First-principles data

crystal; space group; method; states at the Fermi level [per eV per atom]
orthorhombic NiPt2; Pnma; r²SCAN; 0.89